Compound & Symmetry & System & Method & Remark & Result \\
\hline
CaYCuTe3 & P21/m & - & r2SCAN with spin–orbit coupling & The undoped crystal's own electrons and holes change the coefficient by 10 μV/K or more up to 10¹⁸ per cm³ at 600 K and up to 10¹⁹ at 900 K, and the second set's often at heavier doping and lower temperature too. Those values, of which some even have their sign reversed, hang on the gap, and on giving electrons and holes the same relaxation time. r2SCAN usually makes a gap too narrow. HSE06 gives these bands a gap of 0.91 eV & undoped σ/τ along the least conducting axis at 300 K 1.9e-05 ×10¹⁸ per Ω m s; undoped σ/τ along the least conducting axis at 600 K 0.0054 ×10¹⁸ per Ω m s; undoped σ/τ along the least conducting axis at 900 K 0.042 ×10¹⁸ per Ω m s \\
AgCdInS3 & Cm & electrons & HSE06 with spin–orbit coupling & - & thermoelectric power (TEP) at 600 K with doping of 1e+18 per cubic centimetre -356 uV/K; thermoelectric power (TEP) at 600 K with doping of 1e+19 per cubic centimetre -173 uV/K; thermoelectric power (TEP) at 600 K with doping of 1e+20 per cubic centimetre -55 uV/K \\
ordered Sr$_{0.2}$Ca$_{0.8}$S & No. 12 & - & DFT-r2SCAN & - & r.m.s. amplitude of vibration of strontium parallel to the a axis at 298 K 0.086 Å; rms displacement of Sr along the b axis at 298 K 0.084 Å; root mean square atomic displacement (Sr, ∥ c, 298 K) 0.085 Å; r.m.s. amplitude of vibration of calcium parallel to the a axis at 298 K 0.090 Å; rms displacement of Ca along the b axis at 298 K 0.090 Å; root mean square atomic displacement (Ca, ∥ c, 298 K) 0.090 Å \\
MnN4H8Cl2 & C2/m & - & r2SCAN+rVV10 and HSE06 & - & highest polar LO phonon frequency 3471 cm⁻¹ \\